First-principles data

| Crystal | Symmetry | Theory | Remark | Result | observed |
|---|---|---|---|---|---|
| GaB₂NSb₂ | P3m1, #156 | HSE06 | - | volume 16.0 Å³/atom | - |
| SbGa₃P₂As₂ | R3m, #160 | r2SCAN | - | calculated band gap 0.00 eV | - |
| 2H-NbS₂ | P6₃/mmc, #194 | optB88-vdW | - | volume 19.4 Å³/atom | - |
| LuFeSi | Pnma | PBEsol | - | lowest optical phonon at the zone centre (negative if imaginary) 96.10 cm⁻¹ | - |
| Co₅Ni₃Mn₂ | Amm2, #38 | PBEsol | - | net moment 0.73 μB/atom | - |
| La₅Ag₄Sn | P4/mmm, #123 | PET-OMAD-S (machine-learned potential) | doubtful: it relaxed to a cell whose proportions differ from the given one's by over 8% | energy of formation -0.45 eV/atom | - |
| InGaTe2 | I4/mcm | PBEsol | - | volume 28.5 Å³/atom | - |
| Hf4InBi | Cmmm | r2SCAN | - | density 12.97 g/cm³; mean distance to the nearest neighbour 3.063 Å; lattice constant a 5.207 Å; lattice constant b 9.823 Å; lattice constant c 5.197 Å; mean distance from the Bi site to its 14 nearest neighbours 3.275 Å | - |
| rutile MgF2 | P42/mnm | QSGW | - | calculated smallest direct gap 13.78 eV | optical gap 11.8 eV (single crystal, approximate one-photon absorption edge) |
| CdHg₃Se₃Te | Amm2, #38 | r2SCAN | - | energy of formation -0.34 eV/atom | - |
| Rh₂GaAs | Pmc2₁, #26 | r2SCAN | - | volume 15.3 Å³/atom | - |
| Ca3MgO | Pm-3m | PBEsol | - | density of states within about 0.2 eV of the Fermi level 0.592 states/eV per atom | - |